Simulation summary

When Y3HfRu4 (P4/mmm) is calculated with r²SCAN, the bulk modulus B0 is 137 GPa.

When Hf₃Nb₃Sn₂ (R32) is calculated with r²SCAN, the bulk modulus B0 is 136 GPa.